| Crystal | Space group | Method | Result |
|---|---|---|---|
| ZnInAlS4 | I-4 | r2SCAN | distance to the next valence band 0.00 eV |
| SrPdZn2Ga | Imm2 | r2SCAN | resistivity times mean free path along worst axis 19.7 ×10⁻¹⁶ Ω m² |
| Ba$_2$(BO$_3$)I | P$\bar{3}$m1, #164 | r2SCAN | electrons per atom (filled shells, I 5p) 5.7; band centre from the valence band top (filled shells, I 5p) -1.51 eV |
| Zr2IrGa3 | P63/mmc | r2SCAN | magnetisation 0.17 T; spin polarisation at Fermi level 1 % |